{"formula": "AuZr4C2P", "sg": "P-6m2", "xc": "DFT-r2SCAN", "unscreened Drude plasma frequency ħω_p [eV]": 3.01, "minimum unscreened plasma energy over polarizations [eV]": 1.67, "lowest-energy plasmon [eV]": 17.12, "α_s (opaque sample) [%]": 47, "VLT (10 nm film) [%]": 38, "width of the photon-energy range with hyperbolic dispersion [eV]": 0.00}
{"formula": "AlZn16Zr2", "sg": "R3m", "xc": "DFT-r2SCAN", "unscreened Drude plasma frequency ħω_p [eV]": 3.84, "minimum unscreened plasma energy over polarizations [eV]": 3.66, "lowest-energy plasmon [eV]": 13.35, "α_s (opaque sample) [%]": 41, "VLT (10 nm film) [%]": 15, "width of the photon-energy range with hyperbolic dispersion [eV]": 0.00}
{"formula": "Zn8Zr", "sg": "I4/mmm", "xc": "DFT-r2SCAN", "unscreened Drude plasma frequency ħω_p [eV]": 5.18, "minimum unscreened plasma energy over polarizations [eV]": 4.89, "lowest-energy plasmon [eV]": 13.41, "quasi-static Q_LSPR (−ε_1/ε_2) at 633 nm": 0.14, "α_s (opaque sample) [%]": 35, "VLT (10 nm film) [%]": 15}
{"formula": "CaPt2Al", "sg": "Pmmn", "xc": "DFT-r2SCAN", "unscreened Drude plasma frequency ħω_p [eV]": 4.75, "minimum unscreened plasma energy over polarizations [eV]": 2.39, "lowest-energy plasmon [eV]": 10.86, "quasi-static Q_LSPR (−ε_1/ε_2) at 633 nm": 0.41, "α_s (opaque sample) [%]": 40, "VLT (10 nm film) [%]": 33}
{"formula": "Zr8Mg", "sg": "I4/mmm", "xc": "DFT-r2SCAN", "unscreened Drude plasma frequency ħω_p [eV]": 2.69, "minimum unscreened plasma energy over polarizations [eV]": 2.42, "lowest-energy plasmon [eV]": 15.97, "quasi-static Q_LSPR (−ε_1/ε_2) at 633 nm": 0.24, "α_s (opaque sample) [%]": 36, "VLT (10 nm film) [%]": 22}
{"formula": "ZrSc3O6", "sg": "P21/m", "xc": "DFT-r2SCAN", "unscreened Drude plasma frequency ħω_p [eV]": 1.95, "minimum unscreened plasma energy over polarizations [eV]": 0.53, "lowest-energy plasmon [eV]": 12.96, "interband absorption onset energy [eV]": 0.75, "α_s (opaque sample) [%]": 76, "VLT (10 nm film) [%]": 74}
{"formula": "Ir3Ca2Ge4", "sg": "Cmce", "xc": "DFT-r2SCAN", "unscreened Drude plasma frequency ħω_p [eV]": 3.08, "minimum unscreened plasma energy over polarizations [eV]": 2.25, "lowest-energy plasmon [eV]": 17.65, "α_s (opaque sample) [%]": 44, "VLT (10 nm film) [%]": 29, "width of the photon-energy range with hyperbolic dispersion [eV]": 0.00}
{"formula": "SrRhGa2", "sg": "R-3m", "xc": "DFT-r2SCAN", "unscreened Drude plasma frequency ħω_p [eV]": 4.94, "minimum unscreened plasma energy over polarizations [eV]": 1.63, "lowest-energy plasmon [eV]": 12.84, "quasi-static Q_LSPR (−ε_1/ε_2) at 633 nm": 0.45, "α_s (opaque sample) [%]": 42, "VLT (10 nm film) [%]": 42}
{"formula": "Zn2AuBa", "sg": "Cmcm", "xc": "DFT-r2SCAN", "unscreened Drude plasma frequency ħω_p [eV]": 3.92, "minimum unscreened plasma energy over polarizations [eV]": 2.69, "lowest-energy plasmon [eV]": 7.71, "quasi-static Q_LSPR (−ε_1/ε_2) at 633 nm": 0.55, "α_s (opaque sample) [%]": 38, "VLT (10 nm film) [%]": 32}
{"formula": "L12 ZnCu3", "xc": "DFT-r2SCAN", "unscreened Drude plasma frequency ħω_p [eV]": 8.99, "lowest-energy plasmon [eV]": 10.53, "quasi-static Q_LSPR (−ε_1/ε_2) at 633 nm": 3.4, "α_s (opaque sample) [%]": 17, "VLT (10 nm film) [%]": 48, "mean interband ε″ (800–2500 nm)": 7.2}
{"formula": "MgTi2Pt2", "sg": "P4/mbm", "xc": "DFT-r2SCAN", "unscreened Drude plasma frequency ħω_p [eV]": 3.34, "minimum unscreened plasma energy over polarizations [eV]": 2.29, "lowest-energy plasmon [eV]": 12.57, "quasi-static Q_LSPR (−ε_1/ε_2) at 633 nm": 0.03, "α_s (opaque sample) [%]": 41, "VLT (10 nm film) [%]": 22}
{"formula": "Al2PtZr2", "sg": "P4/mbm", "xc": "DFT-r2SCAN", "unscreened Drude plasma frequency ħω_p [eV]": 2.07, "minimum unscreened plasma energy over polarizations [eV]": 1.83, "lowest-energy plasmon [eV]": 16.07, "α_s (opaque sample) [%]": 47, "VLT (10 nm film) [%]": 20, "width of the photon-energy range with hyperbolic dispersion [eV]": 0.00}
{"formula": "CuZn4Ga", "sg": "I4/mcm", "xc": "DFT-r2SCAN", "unscreened Drude plasma frequency ħω_p [eV]": 6.68, "minimum unscreened plasma energy over polarizations [eV]": 6.38, "lowest-energy plasmon [eV]": 12.74, "quasi-static Q_LSPR (−ε_1/ε_2) at 633 nm": 0.78, "α_s (opaque sample) [%]": 22, "VLT (10 nm film) [%]": 13}
{"formula": "In2Pt2Ba", "sg": "I4/mmm", "xc": "DFT-r2SCAN", "unscreened Drude plasma frequency ħω_p [eV]": 4.61, "minimum unscreened plasma energy over polarizations [eV]": 3.58, "lowest-energy plasmon [eV]": 9.53, "quasi-static Q_LSPR (−ε_1/ε_2) at 633 nm": 0.94, "α_s (opaque sample) [%]": 37, "VLT (10 nm film) [%]": 43}
{"formula": "Al2Ni", "sg": "I4/mcm", "xc": "DFT-r2SCAN", "unscreened Drude plasma frequency ħω_p [eV]": 6.99, "minimum unscreened plasma energy over polarizations [eV]": 5.42, "lowest-energy plasmon [eV]": 17.75, "quasi-static Q_LSPR (−ε_1/ε_2) at 633 nm": 0.80, "α_s (opaque sample) [%]": 31, "VLT (10 nm film) [%]": 34}
{"formula": "Au4MgLa2Ge3", "sg": "P-4m2", "xc": "DFT-r2SCAN", "unscreened Drude plasma frequency ħω_p [eV]": 4.06, "minimum unscreened plasma energy over polarizations [eV]": 3.83, "lowest-energy plasmon [eV]": 12.75, "α_s (opaque sample) [%]": 44, "VLT (10 nm film) [%]": 25, "width of the photon-energy range with hyperbolic dispersion [eV]": 0.00}
{"formula": "Pd3PtSi2", "sg": "Pmc21", "xc": "DFT-r2SCAN", "unscreened Drude plasma frequency ħω_p [eV]": 4.00, "minimum unscreened plasma energy over polarizations [eV]": 3.46, "lowest-energy plasmon [eV]": 18.27, "α_s (opaque sample) [%]": 46, "VLT (10 nm film) [%]": 20, "width of the photon-energy range with hyperbolic dispersion [eV]": 0.00}
{"formula": "Ti4MnRh5", "sg": "P4/mmm", "xc": "DFT-r2SCAN", "unscreened Drude plasma frequency ħω_p [eV]": 4.30, "minimum unscreened plasma energy over polarizations [eV]": 2.26, "lowest-energy plasmon [eV]": 10.68, "α_s (opaque sample) [%]": 45, "VLT (10 nm film) [%]": 25, "width of the photon-energy range with hyperbolic dispersion [eV]": 0.00}
{"formula": "Zn8Ag2Ir", "sg": "Immm", "xc": "DFT-r2SCAN", "unscreened Drude plasma frequency ħω_p [eV]": 5.82, "minimum unscreened plasma energy over polarizations [eV]": 4.66, "lowest-energy plasmon [eV]": 12.95, "quasi-static Q_LSPR (−ε_1/ε_2) at 633 nm": 0.31, "α_s (opaque sample) [%]": 35, "VLT (10 nm film) [%]": 24}
{"formula": "Nb8Ru", "sg": "I4/mmm", "xc": "DFT-r2SCAN", "unscreened Drude plasma frequency ħω_p [eV]": 6.22, "minimum unscreened plasma energy over polarizations [eV]": 5.62, "lowest-energy plasmon [eV]": 11.03, "quasi-static Q_LSPR (−ε_1/ε_2) at 633 nm": 0.23, "α_s (opaque sample) [%]": 31, "VLT (10 nm film) [%]": 15}
{"formula": "Pt2MgB", "sg": "P6222", "xc": "DFT-r2SCAN", "unscreened Drude plasma frequency ħω_p [eV]": 4.60, "lowest-energy plasmon [eV]": 16.24, "quasi-static Q_LSPR (−ε_1/ε_2) at 633 nm": 0.31, "α_s (opaque sample) [%]": 41, "VLT (10 nm film) [%]": 34, "width of the photon-energy range with hyperbolic dispersion [eV]": 0.00}
{"formula": "CuFe3Zr3Ge2", "sg": "P-62m", "xc": "DFT-r2SCAN", "unscreened Drude plasma frequency ħω_p [eV]": 2.44, "minimum unscreened plasma energy over polarizations [eV]": 2.10, "lowest-energy plasmon [eV]": 16.86, "α_s (opaque sample) [%]": 46, "VLT (10 nm film) [%]": 23, "width of the photon-energy range with hyperbolic dispersion [eV]": 0.00}
{"formula": "Au3Pt2Ba3", "sg": "Cmcm", "xc": "DFT-r2SCAN", "unscreened Drude plasma frequency ħω_p [eV]": 2.30, "minimum unscreened plasma energy over polarizations [eV]": 1.53, "lowest-energy plasmon [eV]": 8.04, "α_s (opaque sample) [%]": 56, "VLT (10 nm film) [%]": 39, "width of the photon-energy range with hyperbolic dispersion [eV]": 0.00}
{"formula": "Al3NiSc", "sg": "P21/m", "xc": "DFT-r2SCAN", "unscreened Drude plasma frequency ħω_p [eV]": 4.55, "minimum unscreened plasma energy over polarizations [eV]": 3.18, "lowest-energy plasmon [eV]": 15.68, "quasi-static Q_LSPR (−ε_1/ε_2) at 633 nm": 0.06, "α_s (opaque sample) [%]": 42, "VLT (10 nm film) [%]": 24}